[PBEsol] GeSc2Te4 (I-4), using the GeIn2Te4 cell parameters: hole effective mass (harmonic mean over directions) = 0.701 m_e
[BEEF-vdW] Zr2FeRh (Cmmm): near-Fermi-level density of states (DOS, window half-width ≈ 0.2 eV) = 0.684 states/eV per atom, spin polarisation near the Fermi level = 32.45 %, largest local spin magnetic moment μ_spin = 1.289 μB
[r²SCAN+rVV10] ZnCoSe2 (P-4m2): volume per atom = 21.6 Å^3/atom
[PBEsol] FeCo8 (I4/mmm), +2% uniaxial strain along [110]: net magnetic moment μ = 1.71 μ_B/atom
[LDA] P4SO6 (P2_1/c), P = 3 GPa: hole effective mass (harmonic mean over directions) = 0.676 m_e
[PBEsol] BaCoGa6 (P4/mmm): near-Fermi-level density of states (DOS, window half-width ≈ 0.2 eV) = 0.457 states/eV per atom
[PBEsol] Ni4Pd3 (I4/mmm): crystal density = 10.70 g/cc, average nearest-neighbour interatomic distance = 2.488 angstrom, unit-cell parameter a = 2.640 angstrom, cell parameter along the c axis = 24.68 angstrom, average distance from the Pd site to its 12 nearest neighbors = 2.655 angstrom
[r2SCAN] LiTiRhSn (F-43m): isotropic Poisson ratio (VRH) = 0.296, polycrystalline longitudinal sound velocity = 5.505 km/s, S-wave velocity of the polycrystalline material = 2.961 km/s, Debye temperature from elastic constants = 395.5 K
[r2SCAN] Cu3TeS3F (R3m) (remark: without LO-TO splitting): top zone-centre optical mode = 360 cm-1
[PBEsol] Sr8AuN4 (R-3m): calculated Eg = 0.00 eV
[LDA] Mo3S4Se2 (Cm), +3% (001) biaxial strain, out-of-plane dimension fixed: calculated Eg = 0.77 eV
[r²SCAN+D3(BJ)+SOC] C2Br3N (P2_1/c), P = 1.5 GPa: me* = 2.06 m_e
[r2SCAN] Fe3Au5 (P2/m) (remark: not the ground state): near-Fermi-level density of states (DOS, window half-width ≈ 0.4 eV) = 0.655 states/eV per atom, largest local spin magnetic moment μ_spin = 3.325 μB
[MVS] La2MnZnAs2S2 (P-4m2), +1% (100) biaxial strain, out-of-plane dimension fixed: net magnetic moment μ = 0.00 μ_B/atom
[SOGGA11] Pd3Al2Sn3 (R-3m): near-Fermi-level density of states (DOS, window half-width ≈ 0.2 eV) = 0.363 states/eV per atom
[SOGGA11] Mn3GeN2 (P6_3/mmc): calculated Eg = 0.00 eV